Calculations on N substituting for Te in A15 Nb3Te (1/8 substitution) with rev-vdW-DF2 (remark: doubtful: it includes the strain energy of another functional's geometry) yield a substitution energy of 1.67 eV.

With HSE, we obtain for Si substituting for N (next to 1 Al, 4 Sc and 1 Y) in YSc2AlN4 (Cmmm) (1/16 substitution) (remark: doubtful: it includes the strain energy of another functional's geometry) a substitution energy of 7.32 eV.

With MACE-MPA-0 (machine-learned potential), we obtain for Cl substituting for P in YRu4P12 (Im-3) (1/24 substitution) a substitution energy of 1.04 eV.

Calculations on Ge substituting for Al in Sr2CaPt7Al2 (C2/m) (1/6 substitution) with OFR2 (remark: doubtful: it includes the strain energy of another functional's geometry) yield a substitution energy of 0.91 eV.

With HSE, we obtain for Sc substituting for Ca in CaLaCuSSe2 (Cmcm) (1/6 substitution) a substitution energy of 1.73 eV.

With rVV10, we obtain for Bi substituting for Sn (next to 6 S) in ZrSnS2Te2 (P3m1) (1/8 substitution) a substitution energy of 0.29 eV.

Calculations on Br substituting for S in Y4PSe2S (P2/m) (1/4 substitution) with SevenNet-l3i5 (machine-learned potential) yield a substitution energy of 1.95 eV.

Calculations on W substituting for Ti in anti-rutile Ti2N (1/16 substitution) with SevenNet-l3i5 (machine-learned potential) yield a substitution energy of 2.45 eV.

With r²SCAN, we obtain for V substituting for W in Rb3NaW2O8 (P-3m1) (1 in 6) (remark: doubtful: two programs disagree under PBEsol) a substitution energy of 1.85 eV.

Calculations on Co substituting for Si (site 3 of 6) in GeSi3C (R3m) (1/18 substitution) with GGA-PBEsol (remark: doubtful: it relaxed to a cell whose proportions differ from the given one's by over 8%) yield a substitution energy of -0.73 eV.

Calculations on As substituting for S (3-fold site) in HfSnS2Se2 (C2) (1/8 substitution) with SevenNet-l3i5 (machine-learned potential) yield a substitution energy of 1.35 eV.

With LDA, we obtain for Br substituting for Te (site 3 of 5) in Sb4SeTe5 (Cm) (1/15 substitution) (remark: doubtful: it includes the strain energy of another functional's geometry) a substitution energy of -0.78 eV.

With vdW-DF-C09, we obtain for Au substituting for Zn (site 3 of 3) in Hg2Zn3S5 (Cm) (1/9 substitution) (remark: doubtful: it includes the strain energy of another functional's geometry) a substitution energy of 2.74 eV.

With r²SCAN, we obtain for K substituting for La (next to 3 As, 2 Bi and 1 Te) in La6BiAs3Te2 (P-1) (1/18 substitution) a substitution energy of 2.09 eV.

Calculations on Pb substituting for Sb (next to 6 Te) in GeSb4STe6 (P-3m1) (1 in 12) with LDA (remark: doubtful: it includes the strain energy of another functional's geometry) yield a substitution energy of -0.19 eV.

Calculations on Sb substituting for Ta (site 1 of 2) in 4Hb-TaS2 (P63/mmc) (1 in 12) with r²SCAN (remark: doubtful: it includes the strain energy of another functional's geometry) yield a substitution energy of 4.25 eV.